{"compound": "orthorhombic CdMg2Te3", "space_group": "Cmc2_1", "method": "PET-MAD-S 1.6+D3(BJ) (machine-learned potential)", "lowest optical phonon frequency at Γ (imaginary shown as negative) [cm-1]": 30.48}
{"compound": "tetragonal Al4FeNi3", "space_group": "P4/mmm", "system": "+2.4% biaxial strain parallel to (100)", "method": "PBEsol", "lowest optical phonon frequency at Γ (imaginary shown as negative) [cm-1]": 117.0}
{"compound": "tetragonal ordered Ta1.5Nb0.5W", "space_group": "P4/mmm", "method": "SG4", "lowest optical phonon frequency at Γ (imaginary shown as negative) [cm-1]": 67.63}
{"compound": "SrAgSCl", "space_group": "P4/nmm", "system": "+2.4% uniaxial strain along [001], other dimensions held", "method": "r²SCAN", "lowest optical phonon frequency at Γ (imaginary shown as negative) [cm-1]": 33.61, "average high-frequency dielectric constant": 5.030, "orientationally averaged refractive index in the long-wavelength limit": 2.243}
{"compound": "rhombohedral magnesium telluride (MgTe)", "space_group": "R-3m", "system": "-0.5% biaxial strain parallel to (0001)", "method": "HSE06+D3(BJ)", "lowest optical phonon frequency at Γ (imaginary shown as negative) [cm-1]": 65.44}
{"compound": "orthorhombic Ge3La2Pt", "space_group": "Imm2", "method": "PET-OMAD-S (machine-learned potential)", "lowest optical phonon frequency at Γ (imaginary shown as negative) [cm-1]": -42.07}
{"compound": "MnTaGaC", "space_group": "P-3m1", "method": "r²SCAN", "lowest optical phonon frequency at Γ (imaginary shown as negative) [cm-1]": 75.23}
{"compound": "cubic Ga3Ge4Pt4Ti", "space_group": "P-43m", "method": "MACE-MPA-0 (machine-learned potential)", "lowest optical phonon frequency at Γ (imaginary shown as negative) [cm-1]": 66.10}
{"compound": "tetragonal AuIr4Ni", "space_group": "P4/mmm", "method": "LDA", "lowest optical phonon frequency at Γ (imaginary shown as negative) [cm-1]": 63.03}
{"compound": "BaSr2Pb3S6", "space_group": "C2/m", "method": "r²SCAN", "lowest optical phonon frequency at Γ (imaginary shown as negative) [cm-1]": 37.94, "average high-frequency dielectric constant": 6.549, "orientationally averaged refractive index in the long-wavelength limit": 2.559}
{"compound": "tetragonal AgAlS4Sn", "space_group": "I-4", "method": "SevenNet-l3i5 (machine-learned potential)", "lowest optical phonon frequency at Γ (imaginary shown as negative) [cm-1]": 54.16}
{"compound": "orthorhombic PtV5", "space_group": "Cmmm", "system": "using the V5Ni cell parameters", "method": "PBEsol", "lowest optical phonon frequency at Γ (imaginary shown as negative) [cm-1]": 151.4}
{"compound": "hexagonal nickel dioxide (NiO2)", "space_group": "P6_3mc", "system": "-1.5% biaxial strain parallel to (0001)", "method": "vdW-DF-cx", "remark": "doubtful: it relaxed to a cell whose proportions differ from the given one's by over 8%", "lowest optical phonon frequency at Γ (imaginary shown as negative) [cm-1]": 51.47}
{"compound": "CoNiCuAl2", "space_group": "P3m1", "system": "+1.5% shear strain between [0001] and [1-100]", "method": "r²SCAN", "lowest optical phonon frequency at Γ (imaginary shown as negative) [cm-1]": 143.1}
{"compound": "Ga3PN2", "space_group": "Cmc21", "method": "r²SCAN", "lowest optical phonon frequency at Γ (imaginary shown as negative) [cm-1]": 115.4}
{"compound": "NiAs-type niobium monosulfide", "system": "-3% biaxial strain parallel to (10-10)", "method": "HISS", "lowest optical phonon frequency at Γ (imaginary shown as negative) [cm-1]": 168.8}
{"compound": "monoclinic NiO6Zn5", "space_group": "C2/m", "system": "[100]–[010] shear strain: +4.5%", "method": "rigid-ion Morse (force field)", "lowest optical phonon frequency at Γ (imaginary shown as negative) [cm-1]": 146.4}
{"compound": "AlAsSnSe", "space_group": "P3m1", "method": "MACE-MPA-0+D3(BJ) (machine-learned potential)", "lowest optical phonon frequency at Γ (imaginary shown as negative) [cm-1]": 46.16}
{"compound": "rhombohedral Ge2NiPtSi2", "space_group": "R-3m", "system": "uniaxial [0001] strain of +2.4%", "method": "MACE-MPA-0 (machine-learned potential)", "lowest optical phonon frequency at Γ (imaginary shown as negative) [cm-1]": 31.31}
{"compound": "orthorhombic ordered CdSe0.5S0.25Te0.25", "space_group": "Cmmm", "method": "LDA", "remark": "doubtful", "lowest optical phonon frequency at Γ (imaginary shown as negative) [cm-1]": -44.23}
{"compound": "rhombohedral MoNiO3", "space_group": "R-3", "system": "(0001)-plane biaxial strain: +2%, cell clamped out of plane", "method": "PBEsol", "lowest optical phonon frequency at Γ (imaginary shown as negative) [cm-1]": -128.7}
{"compound": "rhombohedral As2In7Sb5", "space_group": "R3m", "method": "r²SCAN", "lowest optical phonon frequency at Γ (imaginary shown as negative) [cm-1]": 21.40, "average lattice thermal conductivity at 300 K [W/(m·K)]": 9.695, "κL perpendicular to c at 300 K [W/(m·K)]": 10.05, "κL,c(300 K) [W/(m·K)]": 8.982, "mean phonon thermal conductivity κph at 300 K, excluding phonon-isotope scattering [W/(m·K)]": 9.729}
{"compound": "rhombohedral Cu4P2Sr", "space_group": "R-3m", "method": "PET-MAD-S 1.6 (machine-learned potential)", "lowest optical phonon frequency at Γ (imaginary shown as negative) [cm-1]": 75.09}
{"compound": "trigonal ordered Si0.5Ge0.5", "space_group": "P3m1", "system": "(0001)-plane biaxial strain: +4.5%, cell clamped out of plane", "method": "PET-MAD-S 1.6 (machine-learned potential)", "lowest optical phonon frequency at Γ (imaginary shown as negative) [cm-1]": 57.65}